First-principles data

formula & symmetry & method & mean atomic volume [A^3/atom] \\
\hline
TaNbO5 & P21/m & GGA-PBEsol & 13.8 \\